Calculated properties

We ran r2SCAN, against HSE06's band edges on interstitial Ho in CaY2O4 (space group Fd-3m) and found that its deepest defect level measured from the nearest band edge is 0.93 eV. When Be2Ge2AsP3 (space group C2) is calculated with DD-r2SCANH with spin-orbit coupling, the bandgap difference (lowest direct − fundamental, DD-r2SCANH) is 0.40 eV. We ran r2SCAN+rVV10 on a neutral Te monovacancy in orthorhombic Ba₂MgTe₃ (space group Pnma, No. 62) (in the tellurium-rich limit) and found that its formation energy E_f is 3.8 eV. When wurtz-kesterite Li₂ZnSnSe₄ is calculated with r2SCAN+rVV10, the K_0 is 37 GPa. We ran r²SCAN on orthorhombic Fe₆GaAl₅ (space group Cmmm, No. 65) and found that its net magnetization is 0.0 μB/atom. When hexagonal Ta₂FeAl₃ (space group P6₃/mmc, No. 194) is calculated with r2SCAN, from the Fermi surface, the direction-averaged plasma frequency is 2.60 eV. We ran r2SCAN+rVV10 on a neutral Ag monovacancy in tetragonal AgCd₂AlTe₄ (space group I4̄2m, No. 121) (in the silver-rich limit) and found that its formation energy E_f is 0.8 eV. When CaRu2O6 (space group P-31m) is calculated with r²SCAN, the formation energy is -1.7 eV/atom. We ran HSE06 on monoclinic Bi₂P₄O₁₃ (space group C2/c, No. 15) and found that its theoretical band gap E_g is 6.3 eV. We ran HSE06 on cubic Ga₈AsP₇ (space group F4̄3m, No. 216) and found that its theoretical SOC-corrected band gap is 2.06 eV, its crystallographic density D_x is 4.26 g/cm3 and its decomposition energy ΔE_d (compound minus competing phases) is 6 meV per atom. When tetragonal Zr₈C₄O (space group P4̄m2, No. 115) is calculated with r²SCAN, the average volume per atom is 16 Å^3/atom. When CeCu4Al2 (space group I4/mmm) is calculated with r²SCAN, the average volume per atom is 15 Å^3/atom.